formula; space group; case; method; remark; ground-state charge of the core-segregated defect with EF at the middle of the band gap [e]; stable q (bulk site, EF − EV = Eg/2) [e]; Fermi level above the bulk VBM at which the defect in the bulk changes between charge states +3 and +1 [eV]; Fermi level above the bulk VBM at which the defect in the bulk changes between charge states +1 and -1 [eV]; Fermi level above the bulk VBM at which the defect in the bulk changes between charge states -1 and -2 [eV]; Fermi level above the bulk VBM at which the defect in the bulk changes between charge states -2 and -3 [eV]
AlAs; F-43m; V_Al defect at the 90° Shockley partial with As core, Burgers vector 1/6⟨112⟩, line along ⟨110⟩, glide plane (111), core structure: glide set, with the double-period reconstruction, one defect per 16.1 Å of line; HSE06 on r2SCAN geometries; not checked against measurements; -3; -2; 0.50; 0.79; 1.03; 1.37